Computed values

Formula	Space group	System	Functional	Remark	Result
HfZrO4	Pc	Al on Hf's site next to Y on Zr's site, an ordered alloy	HSE06	-	Eb (positive if bound) for EF at midgap -0.02 eV; Eb (positive if bound) for EF at the CBM -0.02 eV
baddeleyite-type HfO2	-	N-on-O substitution next to a Si-on-Hf substitution (N_{O}–Si_{Hf})	r2SCAN	some electrons of N_O–Si_Hf(-2) may be the host's own	Eb (positive if bound) for N_{O} (q = -1) + Si_{Hf} (q = -1) ⇌ (N_{O}–Si_{Hf}) (q = -2) -0.20 eV
alpha-quartz SiO2	P3221	Al on Si's site next to Zr on Si's site	r2SCAN	-	Eb (positive if bound) for Al_{Si} (q = 0) + Zr_{Si} (q = 0) ⇌ (Al_{Si}–Zr_{Si}) (q = 0) -0.04 eV; Eb (positive if bound) for Al_{Si} (q = -1) + Zr_{Si} (q = 0) ⇌ (Al_{Si}–Zr_{Si}) (q = -1) -0.13 eV
monoclinic ZrO2	P21/c	Hf on Zr's site next to La on Zr's site	HSE06	the host may rearrange around La_Zr(+2)	Eb (positive if bound) for Fermi level at the host's own trapped hole's level 0.02 eV
beta-Si3N4	-	P-on-Si substitution next to a N vacancy (P_{Si}–V_{N})	r2SCAN	P_Si–v_N can rearrange into a lower defect	Eb (positive if bound) for P_{Si} (q = +1) + V_{N} (q = +1) ⇌ (P_{Si}–V_{N}) (q = +2) -0.05 eV; Eb (positive if bound) for P_{Si} (q = +1) + V_{N} (q = -1) ⇌ (P_{Si}–V_{N}) (q = 0) 2.37 eV; Eb (positive if bound) for P_{Si} (q = -1) + V_{N} (q = -2) ⇌ (P_{Si}–V_{N}) (q = -3) 2.93 eV
β-Ga2O3	C2/m	Al-on-Ga substitution next to a Hf-on-Ga substitution (Al_{Ga}–Hf_{Ga})	r2SCAN	-	Eb (positive if bound) for Al_{Ga} (q = 0) + Hf_{Ga} (q = +1) ⇌ (Al_{Ga}–Hf_{Ga}) (q = +1) 0.03 eV
wurtzite GaN	P63mc	B on Ga's site next to a vacancy of Ga	r2SCAN	B_Ga–v_Ga can rearrange into a lower defect	Eb (positive if bound) for B_{Ga} (q = 0) + V_{Ga} (q = +1) ⇌ (B_{Ga}–V_{Ga}) (q = +1) 0.46 eV; Eb (positive if bound) for B_{Ga} (q = 0) + V_{Ga} (q = 0) ⇌ (B_{Ga}–V_{Ga}) (q = 0) 0.40 eV; Eb (positive if bound) for B_{Ga} (q = 0) + V_{Ga} (q = -1) ⇌ (B_{Ga}–V_{Ga}) (q = -1) 0.42 eV; Eb (positive if bound) for B_{Ga} (q = 0) + V_{Ga} (q = -2) ⇌ (B_{Ga}–V_{Ga}) (q = -2) 0.43 eV; Eb (positive if bound) for B_{Ga} (q = 0) + V_{Ga} (q = -3) ⇌ (B_{Ga}–V_{Ga}) (q = -3) 0.39 eV
hexagonal La2O3	P-3m1	Al-on-La substitution next to a Sr-on-La substitution (Al_{La}–Sr_{La})	HSE06	-	Eb (positive if bound) for EF at midgap 0.14 eV; Eb (positive if bound) for EF at the CBM -0.33 eV; Eb (positive if bound) for neutral pair from neutral constituents 0.48 eV
bixbyite In2O3	Ia-3	Hf on In's site next to Sn on In's site	PBE0	-	Eb (positive if bound) for Hf_{In} (q = +1) + Sn_{In} (q = +1) ⇌ (Hf_{In}–Sn_{In}) (q = +2) -0.32 eV
AlN	-	B-on-Al substitution next to interstitial N (B_{Al}–N_{i})	HSE06	the host may rearrange around B_Al–N_i(-3); B_Al–N_i(-3) may not be converged	Eb (positive if bound) for EF at the CBM 1.51 eV
cubic Y2O3	-	O vacancy next to H in an interstitial position (V_{O}–H_{i})	PBE0	-	Eb (positive if bound) for V_{O} (q = +2) + H_{i} (q = +1) ⇌ (V_{O}–H_{i}) (q = +3) -0.49 eV; Eb (positive if bound) for V_{O} (q = 0) + H_{i} (q = -1) ⇌ (V_{O}–H_{i}) (q = -1) 0.07 eV; Eb (positive if bound) for V_{O} (q = -1) + H_{i} (q = -1) ⇌ (V_{O}–H_{i}) (q = -2) -0.12 eV
alpha-Al2O3	R-3c	C on Al's site next to Hf on Al's site	PBE0	C_Al–Hf_Al(-3) has rearranged away from the named sites; the host may rearrange around C_Al–Hf_Al(-3); the host may rearrange around C_Al(-3)	Eb (positive if bound) for C_{Al} (q = -3) + Hf_{Al} (q = 0) ⇌ (C_{Al}–Hf_{Al}) (q = -3) 3.01 eV
tetragonal GeO2	-	Ga-on-Ge substitution next to an O vacancy (Ga_{Ge}–V_{O})	HSE06	-	Eb (positive if bound) for Ga_{Ge} (q = -1) + V_{O} (q = +2) ⇌ (Ga_{Ge}–V_{O}) (q = +1) 1.08 eV; Eb (positive if bound) for Ga_{Ge} (q = -1) + V_{O} (q = 0) ⇌ (Ga_{Ge}–V_{O}) (q = -1) 0.35 eV
4H-SiC	-	P-on-Si substitution next to a C vacancy (P_{Si}–V_{C})	HSE06	-	Eb (positive if bound) for EF at the VBM -0.94 eV; Eb (positive if bound) for EF at midgap 0.70 eV; Eb (positive if bound) for EF at the CBM 1.92 eV; Eb (positive if bound) for neutral pair from neutral constituents 2.01 eV
Si	-	substitutional Sb impurity next to interstitial Si (Sb_{Si}–Si_{i})	HSE06	-	Eb (positive if bound) for Sb_{Si} (q = +1) + Si_{i} (q = +2) ⇌ (Sb_{Si}–Si_{i}) (q = +3) -0.71 eV; Eb (positive if bound) for Sb_{Si} (q = +1) + Si_{i} (q = +1) ⇌ (Sb_{Si}–Si_{i}) (q = +2) -0.29 eV; Eb (positive if bound) for Sb_{Si} (q = +1) + Si_{i} (q = -1) ⇌ (Sb_{Si}–Si_{i}) (q = 0) 0.27 eV
ZnO	-	S-on-O substitution next to a S-on-O substitution (S_{O}–S_{O})	HSE06	the host may rearrange around S_O(+2)	Eb (positive if bound) for S_{O} (q = 0) + S_{O} (q = +2) ⇌ (S_{O}–S_{O}) (q = +2) 0.90 eV